Simulation summary

Q: What does DFT-HSE06 give for the point defect C(Hf) in 1T-hafnium disulfide (P3̄m1, no. 164)?
A: The shortest C–S bond length, q = +2 is 1.72 angstrom, the distance of the C atom from the lattice site, charge +2 is 1.42 angstrom, the shortest C–S bond length, q = 0 is 1.72 angstrom, the distance of the C atom from the lattice site, charge 0 is 1.26 angstrom, the shortest C–S bond length, q = -2 is 1.79 angstrom and the distance of the C atom from the lattice site, charge -2 is 1.53 angstrom.